DFT results

crystal	functional	remark	log10 of the forward rate constant in s⁻¹ at 200 °C	log10 of the forward rate constant in s⁻¹ at 300 °C	log10 of the forward rate constant in s⁻¹ at 400 °C	log10 of the reverse rate constant in s⁻¹ at 300 °C, per site at unit coverages
dissociation of adsorbed RuF4 into adsorbed RuF3 and F on the Al/Ru-terminated RuAl(110) surface	harmonic transition-state theory on optB88-vdW//rev-vdW-DF2	the same calculation in rev-vdW-DF2 missed its lab check on barriers	7.2	8.2	8.9	2.9